Calculations on monoclinic Bi<sub>2</sub>Ir in C2/m with PBEsol (remark: without LO-TO splitting) yield a top optical phonon of 161 cm⁻¹.
Calculations on trigonal CdBeSSe in P3m1 with PET-OMAD-S (machine-learned potential) (remark: without LO-TO splitting) yield a top optical phonon of 516 cm⁻¹.